Computed values

Within DFT (r2SCAN), YRhCu4 in F-43m is found to have a formation energy from the elements of -0.26 eV per atom.